W(110), with half a layer of O in threefold hollows (2×1), reaction N2H4 → NHNH2* + H* (dissociative adsorption), 1.13 nm² cell by r²SCAN+rVV10 => H-N distance at the transition state (a bond that the reaction breaks) 1.35 Å, lower bound on the transition state's imaginary frequency 743 cm-1
SiO₂(101) (α-cristobalite, 4.9 single silanols/nm²), reaction Y-O-H* + SiH3(NiPr2) → Y-O-SiH3* + HNiPr2 (next cycle's ligand exchange; following O-H* + YCp3 → O-Y(C5H5)2* + CpH and then O-Y(C5H5)2* + H2O → O-Y(C5H5)(OH)* + CpH and then O-Y(C5H5)(OH)* + H2O → O-Y(OH)2* + CpH; the grafted Y is bonded to three O and one OH of the surface), lateral cell size 1.63 nm² by r²SCAN+rVV10 (remark: a surface group had already gained or lost an atom, unlike in the equation; the reference surface relaxed to a lower form; the starting fragment isn't quite the equation's) => H-N distance at the transition state (a bond that the reaction forms) 1.40 Å, Si-O distance at the transition state (a bond that the reaction forms) 1.69 Å, O-H distance at the transition state (a bond that the reaction breaks) 1.17 Å, Si-N distance at the transition state (a bond that the reaction breaks) 2.03 Å, lower bound on the transition state's imaginary frequency 1168 cm-1